Formula, Space group, Case, Method, Remark, Result
NOSc2 (001), C2/c, 11.1 Å thin film, r²SCAN, -, density of states within about 0.2 eV of the Fermi level 0.315 states/eV per atom
Ga2ScZn2 (100), I4/mmm, 5.9 Å thin film, r2SCAN+rVV10, doubtful, density of states within about 0.2 eV of the Fermi level 0.785 states/eV per atom
Au3Bi2Sb (100), Cmcm, 6.8 Å thin film, AM05, doubtful, density of states within about 0.2 eV of the Fermi level 0.450 states/eV per atom
HfS2Se2V, C2/m, "2D slab, 1-layer slab", rVV10, -, density of states within about 0.2 eV of the Fermi level 0.435 states/eV per atom; spin polarisation near the Fermi level 84.19 %; largest spin moment on one atom 1.160 μB
HfMgPdPt (110), F-43m, 6.8 Å thin film, HSE, -, density of states within about 0.2 eV of the Fermi level 0.496 states/eV per atom
CaGe2Rh2 (100), I4/mmm, 4.1 Å thin film, r2SCAN+rVV10, -, density of states within about 0.2 eV of the Fermi level 0.634 states/eV per atom
CaZn5Zr4 (110), P4/mmm, 9.5 Å thin film, MS-B86bl, -, density of states within about 0.2 eV of the Fermi level 0.819 states/eV per atom
Ca4InPd (110), C2/c, 14.5 Å thin film, r²SCAN, -, density of states within about 0.2 eV of the Fermi level 0.607 states/eV per atom